In the lab, VN (Fm-3m) shows a density of 6.04 g/cm³ (rocksalt, X-ray density).
Q: What does DFT-PBEsol give for VN (Fm-3m)?
A: The density ρ is 6.39 g/cm³, the signed distance to the hull of all other phases (positive above) is 210 meV atom⁻¹ and the Fermi-level density of states is 0.82 per eV per atom.

Task: estimate the DFT-r2SCAN result for perovskite YGaO3 (Pnma).
Answer: density ρ 6.25 g/cm³, signed distance to the hull of all other phases (positive above) 31 meV atom⁻¹ and cohesive energy per atom 6.10 eV/atom